Computed values

Formula, Symmetry, Case, Method, Result
MnNiN2, I-42d, "Pt substituting for Ni, 1 in 8", r2SCAN meta-GGA, density of states within about 0.4 eV of the Fermi level 0.674 states/eV per atom
chromium cobalt germanide CrCoGe, #194, -, DFT (PBEsol), density of states within about 0.4 eV of the Fermi level 1.056 states/eV per atom; spin polarisation near the Fermi level 26.86 %; largest spin moment on one atom 1.644 μB
lanthanum iridium palladium antimonide LaIrPdSb₂, #67, "Pb incorporated on the Sb sublattice (4-fold site), 1-in-12 replacement", DFT (PBEsol), density of states within about 0.4 eV of the Fermi level 0.456 states/eV per atom
La2Pt4CuSi3, C222, "Ge substituting for Si (5-fold site), 1 in 9", r2SCAN meta-GGA, density of states within about 0.4 eV of the Fermi level 0.476 states/eV per atom
Pd₁₂AgSn₃ intermetallic, #123, "Cd incorporated on the Sn sublattice (site 1 of 2), 1-in-6 replacement", optPBE-vdW, density of states within about 0.4 eV of the Fermi level 0.758 states/eV per atom
ZrSe2, P63/mmc, "P substituting for Se (site 2 of 2), 1 in 24", rVV10, density of states within about 0.4 eV of the Fermi level 0.375 states/eV per atom
Y₈As₄PSe₃, #166, -, optPBE-vdW, density of states within about 0.4 eV of the Fermi level 0.303 states/eV per atom
TiWCo₃Al₃ intermetallic, #115, "neutral Co vacancy (next to 4 Al, 4 Co and 4 W), 32-atom simulation cell", r2SCAN meta-GGA, density of states within about 0.4 eV of the Fermi level 0.591 states/eV per atom; spin polarisation near the Fermi level -17.51 %; net spin moment of the cell 22.24 μB; largest spin moment on one atom 1.823 μB